First-principles data

Compound  System  Functional  Remark  Result
SnO2 (P42/mnm) with a substitutional antimony concentration of 1.1×10²¹ cm⁻³ (4.17% of the tin positions)  periodic charge-neutral doping, pristine r2SCAN lattice constants, SOC not included  HSE06 on r²SCAN geometries  this method missed its lab check  calculated change in the band gap (undoped host with as many electrons in jellium) -0.113 eV; rise of the absorption edge (undoped host with as many electrons in jellium) 1.437 eV; optical effective mass (undoped host with as many electrons in jellium) 0.377 m_e; unscreened plasma energy (undoped host with as many electrons in jellium) 2.05 eV
1.85 at.% As-substituted Ge (Fd-3m, impurity density 8.1×10²⁰ cm⁻³)  non-SOC calculation, ordered array of neutral impurities, host at its undoped r2SCAN lattice constants, conduction band edge defined at L  r2SCAN meta-GGA  the same calculation in HSE06 missed its lab check; the band edge that is followed isn't the host's outermost in this method  calculated change in the band gap (undoped host with as many electrons in jellium) -0.008 eV